First-principles data

## a free-standing (111) film of 6 cation layers cut from monoclinic (P21/c) ZrO2, bare, doped with 1 Si for Zr per 49 Å² cell, dopants in the outermost cation layer
r2SCAN+rVV10 results
remark: not checked against measurements; the k-mesh can miss a band edge
E_vac − E_VBM at the surface closest to the dopants: 7.20 eV
VBM depth below the far-side vacuum level: 6.87 eV
E_vac − E_CBM at the surface near the dopants: 3.23 eV
far-side electron affinity: 2.90 eV
theoretical bandgap (counting any surface states): 3.96 eV

## a free-standing (-111) film of 6 cation layers cut from monoclinic (P21/c) Hf0.5Zr0.5O2, Hf and Zr in alternate planes, bare, doped with 1 Be for Hf and 1 O vacancy per 44 Å² cell, dopants in the second cation layer
one-shot HSE06 on r2SCAN+rVV10 orbitals and geometries results
remark: not checked against measurements; includes a move of the O vacancy to the surface; the k-mesh can miss a band edge
E_vac − E_VBM at the surface closest to the dopants: 7.28 eV
VBM depth below the far-side vacuum level: 7.57 eV
E_vac − E_CBM at the surface near the dopants: 2.10 eV
far-side electron affinity: 2.39 eV
theoretical bandgap (counting any surface states): 5.18 eV

## polar o-phase (Pca21) Hf0.5Zr0.5O2 (110) film with 8 layers of metal ions and vacuum on both sides, polar axis c, Hf and Zr in alternate planes, with 1 × (O added as a peroxide) on each face per 37 Å² cell
one-shot HSE06 on r2SCAN+rVV10 orbitals and geometries results
remark: not checked against measurements; the k-mesh can miss a band edge
mean IE of the two faces: 7.14 eV
EA (average of both surfaces): 2.63 eV
theoretical bandgap (counting any surface states): 4.51 eV

## t-ZrO2 (101) slab in vacuum (P42/nmc, 6 cation layers), indexed on a 3.6 × 3.6 × 5.2 Å cell, with 2 H2O taken up on each face, doped with 1 Ti for Zr per 45 Å² cell, dopants in the outermost cation layer
one-shot HSE06 on r2SCAN+rVV10 orbitals and geometries results
remark: not checked against measurements; sensitive to the arrangement of H; the k-mesh can miss a band edge
E_vac − E_VBM at the surface closest to the dopants: 7.93 eV
VBM depth below the far-side vacuum level: 7.69 eV
E_vac − E_CBM at the surface near the dopants: 2.42 eV
far-side electron affinity: 2.18 eV
theoretical bandgap (counting any surface states): 5.51 eV

## polar o-phase (Pca21) HfO2 (111) film with 6 layers of metal ions and vacuum on both sides, polar axis c, with 1 × (OH⁻ added on the positive face and H⁺ added on the negative face), doped with 2 N for O and 1 O vacancy per 45 Å² cell, dopants in the middle layers
r2SCAN+rVV10 results
remark: not checked against measurements; the doped film is only metastable; sensitive to the arrangement of H; the k-mesh can miss a band edge
ionisation energy of the positively polarised face: 6.52 eV
ionization energy (IE) at the face with negative polarization charge: 5.86 eV
electron affinity of the positive polar surface: 2.35 eV
electron affinity (negative polarization face): 1.69 eV
theoretical bandgap (counting any surface states): 4.17 eV

## t-ZrO2 (100) slab in vacuum (P42/nmc, 8 cation layers), indexed on a 3.6 × 3.6 × 5.2 Å cell, with 3 × (O added as a peroxide) on each face per 37 Å² cell
r2SCAN+rVV10 results
remark: the same calculation in HSE06 missed its lab check; it may have no barrier to the lower form; only metastable; the k-mesh can miss a band edge
IP (bulk VBM, higher-vacuum-level side): 8.94 eV
bulk-referenced IP of the surface with the lower vacuum energy: 8.54 eV

## polar o-phase (Pca21) Hf0.5Zr0.5O2 (100) film with 6 layers of metal ions and vacuum on both sides, polar axis c, Hf and Zr in alternate planes, 1×2 cell, bare, doped with 1 Zn for Hf and 1 O vacancy per 51 Å² cell, dopants in the outermost cation layer at the face with the lower vacuum level before doping
one-shot HSE06 on r2SCAN+rVV10 orbitals and geometries results
remark: not checked against measurements; the k-mesh can miss a band edge
surface ionization energy, face with the higher undoped-film vacuum level: 8.36 eV
IE at the face with the lower vacuum level in the undoped film: 8.17 eV
electron affinity at the face with the higher vacuum level before doping: 3.03 eV
electron affinity of the surface that had the lower vacuum level before doping: 2.84 eV
theoretical bandgap (counting any surface states): 5.33 eV

## free-standing SnO2 in the rutile structure (P42/mnm, (110) slab, thickness = 4 cation layers), 2×1 cell, with 1 × (O replaced by 2 F) on each face per 43 Å² cell
r2SCAN+rVV10 results
remark: the same calculation in HSE06 missed its lab check; the k-mesh can miss a band edge
bulk-referenced ionization potential (average of the two surfaces): 9.12 eV

## free-standing (001) slab of monoclinic (P21/c) ZrO2 with 6 cation layers, 2×1 cell, bare, doped with 1 La for Zr and 1 interstitial H per 54 Å² cell, dopants in the second cation layer
one-shot HSE06 on r2SCAN+rVV10 orbitals and geometries results
remark: not checked against measurements; the k-mesh can miss a band edge
E_vac − E_VBM at the surface closest to the dopants: 8.56 eV
VBM depth below the far-side vacuum level: 8.87 eV
E_vac − E_CBM at the surface near the dopants: 3.07 eV
far-side electron affinity: 3.38 eV
theoretical bandgap (counting any surface states): 5.49 eV

## polar o-phase (Pca21) Hf0.5Zr0.5O2 (111) film with 6 layers of metal ions and vacuum on both sides, polar axis c, Hf and Zr in alternate planes, 1×2 cell, with 2 × (OH⁻ added on the positive face and H⁺ added on the negative face), doped with 1 Si for Hf per 91 Å² cell, dopants in the middle layers
one-shot HSE06 on r2SCAN+rVV10 orbitals and geometries results
remark: not checked against measurements; sensitive to the arrangement of H; the k-mesh can miss a band edge
ionisation energy of the positively polarised face: 7.35 eV
ionization energy (IE) at the face with negative polarization charge: 6.71 eV
electron affinity of the positive polar surface: 2.11 eV
electron affinity (negative polarization face): 1.47 eV
theoretical bandgap (counting any surface states): 5.24 eV

## unsupported (111) thin film of fluorite-structured CeO2 (Fm-3m) with 5 cation layers, with 3 × (O replaced by NH) on each face per 51 Å² cell
one-shot HSE06 on r2SCAN+rVV10 orbitals and geometries results
remark: not checked against measurements; sensitive to the arrangement of H; the k-mesh can miss a band edge
mean IE of the two faces: 5.63 eV

## a free-standing (0001) film of 4 cation layers cut from hexagonal (P-3m1) La2O3, indexed on a 3.9 × 3.9 × 6.1 Å cell, 2×2 cell, with 3 × (O replaced by NH) on each face per 53 Å² cell
one-shot HSE06 on r2SCAN+rVV10 orbitals and geometries results
remark: not checked against measurements; sensitive to the arrangement of H; the k-mesh can miss a band edge
mean IE of the two faces: 5.25 eV
EA (average of both surfaces): 0.83 eV
theoretical bandgap (counting any surface states): 4.41 eV